First-principles data

Task: estimate the r2SCAN result for Rh3 Y4 in I-43d, No. 220.
Answer: enthalpy of formation -0.74 eV per atom

Q: What does r2SCAN+U give for Co1 Fe1 O3 in Pnma, No. 62?
A: The crystal density is 6.07 g/cm³ and the energy above the convex hull of competing phases is 101 meV per atom.